Simulation summary

H-terminated Ge(001)-(2×1) except at the reaction site, reaction SiCl3* + H* → SiCl2* + HCl(g) (elimination from an adsorbed fragment; the group's Cl leaves with the other site's H, and its Si atom bonds to that site) at neighbouring atoms of two dimers in one row (Ge-SiCl3 and Ge-H), 2.56 nm² cell; r²SCAN+rVV10; Cl-H distance at the transition state (a bond that the reaction forms) 1.41 Å; Si-Ge distance at the transition state (a bond that the reaction forms) 3.18 Å; Si-Cl distance at the transition state (a bond that the reaction breaks) 2.71 Å; Ge-H distance at the transition state (a bond that the reaction breaks) 2.05 Å; lower bound on the transition state's imaginary frequency 305 cm-1